First-principles data

formula	case	method	remark	total electron-impact ionization cross section at 70 eV [Å²]	total electron-impact ionization cross section at 100 eV [Å²]	total electron-impact ionization cross section at 200 eV [Å²]	total electron-impact ionization cross section at 500 eV [Å²]	total electron-impact ionization cross section at 1000 eV [Å²]
gaseous GeCl(NH2)	name: amidochlorogermanium	binary-encounter-Bethe (BEB) theory on Hartree-Fock orbitals with an ωB97M-V threshold	not checked against measurements	9.13	8.68	6.66	3.80	2.27
gaseous CaI2	name: calcium diiodide	binary-encounter-Bethe (BEB) theory on Hartree-Fock orbitals with an ωB97M-V threshold	not checked against measurements	14.4	12.8	9.00	4.81	2.80
gaseous IrBr4	name: iridium tetrabromide	binary-encounter-Bethe (BEB) theory on Hartree-Fock orbitals with an ωB97M-V threshold	not checked against measurements; its ionization threshold is unsure; Hartree-Fock's electronic state may differ from DFT's; a ground state's spin is unsure	19.3	18.4	14.2	8.14	4.89
gaseous CCl2Br	name: bromodichloromethyl radical	binary-encounter-Bethe (BEB) theory on Hartree-Fock orbitals with an ωB97M-V threshold	not checked against measurements	11.5	11.0	8.52	4.89	2.93
gaseous MoCl3(OEt)	name: trichloro(ethoxo)molybdenum	binary-encounter-Bethe (BEB) theory on Hartree-Fock orbitals with an ωB97M-V threshold	not checked against measurements; Hartree-Fock's electronic state may differ from DFT's	18.9	18.7	15.0	8.89	5.41
gaseous AuMe(NH3)	name: ammine(methyl)gold	binary-encounter-Bethe (BEB) theory on Hartree-Fock orbitals with an ωB97M-V threshold	not checked against measurements; Hartree-Fock's electronic state may differ from DFT's	12.8	12.5	10.1	6.05	3.70
gaseous OsH3	name: osmium trihydride	binary-encounter-Bethe (BEB) theory on Hartree-Fock orbitals with an ωB97M-V threshold	not checked against measurements; Hartree-Fock's electronic state may differ from DFT's	7.81	7.46	5.83	3.40	2.06
gaseous MoBr4	name: molybdenum tetrabromide	binary-encounter-Bethe (BEB) theory on Hartree-Fock orbitals with an ωB97M-V threshold	not checked against measurements; its ionization threshold is unsure; Hartree-Fock's electronic state may differ from DFT's	19.0	18.0	13.8	7.83	4.69
gaseous WO2(OH)	name: hydroxodioxotungsten	binary-encounter-Bethe (BEB) theory on Hartree-Fock orbitals with an ωB97M-V threshold	not checked against measurements; Hartree-Fock's electronic state may differ from DFT's	7.89	8.13	7.04	4.44	2.77
gaseous Zr(CH2Ph)Cl3	name: (benzyl)trichlorozirconium	binary-encounter-Bethe (BEB) theory on Hartree-Fock orbitals with an ωB97M-V threshold	not checked against measurements; Hartree-Fock's electronic state may differ from DFT's	27.1	26.3	20.7	12.1	7.31
gaseous AsH(vinyl)	name: hydrido(vinyl)arsenic	binary-encounter-Bethe (BEB) theory on Hartree-Fock orbitals with an ωB97M-V threshold	not checked against measurements	9.18	8.65	6.55	3.70	2.21
gaseous SnCl2(OMe)	name: dichloro(methoxo)tin	binary-encounter-Bethe (BEB) theory on Hartree-Fock orbitals with an ωB97M-V threshold	not checked against measurements	13.5	13.1	10.3	6.00	3.62